Calculated properties

[B3LYP-D4/C-PCM with no outer waters] [Zn(C₂H₄NO₂)₃]⁻ dissolved in water, distorted octahedral, singlet, ligand bound by 3 amine N and 3 carboxyl O; ligand, in any protonation state: glycinate: highest harmonic wavenumber = 3568 cm-1
[B3LYP-D4/C-PCM with no outer waters] [Fe(C₆H₄O₂)(OH)(H₂O)₂]⁻ dissolved in water, distorted trigonal bipyramidal, quintet, ligand bound by 2 phenolic O; ligand, in any protonation state: catecholate: highest harmonic wavenumber = 3838 cm-1
[B3LYP-D4/C-PCM with no outer waters] [Pt(CH₂N₅)₂(H₂O)₂] species in an aqueous medium, square planar, singlet, ligand bound by 2 ring N; ligand, in any protonation state: 5-aminotetrazolate: highest harmonic wavenumber = 3742 cm-1
[B3LYP-D4/C-PCM with no outer waters] aqueous [Cd(C3H3O4)(H2O)5]⁺, octahedral, singlet, ligand bound by 1 carboxyl O, protonated at carboxyl O; ligand, in any protonation state: malonate: highest harmonic wavenumber = 3827 cm-1
[B3LYP-D4/C-PCM with no outer waters] [Sr(HSO₄)(H₂O)₇]⁺ cation in water, square antiprismatic, singlet, ligand bound by 1 sulfuryl O, protonated at sulfuryl O; ligand, in any protonation state: sulfate: highest harmonic wavenumber = 3850 cm-1
[B3LYP-D4/C-PCM with no outer waters] [Sn(C₆H₅O₇)(OH)₃]²⁻ dissolved in water, octahedral, singlet, ligand bound by 1 alcohol O and 2 carboxyl O, protonated at carboxyl O; ligand, in any protonation state: citrate: highest harmonic wavenumber = 3795 cm-1
[B3LYP-D4/C-PCM with no outer waters] aqueous [Ru(CH2N5)2(H2O)4], octahedral, singlet, ligand bound by 2 ring N; ligand, in any protonation state: 5-aminotetrazolate: highest harmonic wavenumber = 3808 cm-1
[B3LYP-D4/C-PCM with no outer waters] [Pb(CH₂N₅)(OH)(H₂O)₃] species in an aqueous medium, roughly square pyramidal, singlet, ligand bound by 1 ring N; ligand, in any protonation state: 5-aminotetrazolate: highest harmonic wavenumber = 3841 cm-1